DFT results

Q: What does LDA give for a bilayer of WSiGeN4 (N-Si-N-W-N-Ge-N from the bottom) in AbBcBbA BaAcAaB stacking (sites labeled bottom to top, uppercase for anions and lowercase for cations) (remark: not checked against measurements)?
A: The interlayer spacing between the facing atomic planes is 2.776 Å, the electrostatic potential step (vacuum above minus below) is -1078.4 mV, the interlayer shear mode of rigid layers is 21.1 cm-1 and the interlayer breathing mode of rigid layers is 26.3 cm-1.